DFT results

With DFT (r2SCAN), we obtain for one excess Mg atom in C2SiTi3 (space group P63/mmc, No. 194) (occupying a Si site after displacing its Si atom) a local magnetic moment on Mg of 0 μB, a V_rel of 16.3 Å3, a shortest Mg-Ti interatomic distance of 2.76 angstrom and a shortest Mg-Si interatomic distance of 2.89 angstrom.
Calculations on Mg at an interstitial site in NV (space group P-6m2, No. 187) with DFT (r2SCAN) (remark: a structure wasn't relaxed in its final electronic state) yield a local magnetic moment on Mg of 0 μB, a V_rel of 15.7 Å3, a shortest Mg-N interatomic distance of 1.78 angstrom and a shortest Mg-V interatomic distance of 2.21 angstrom.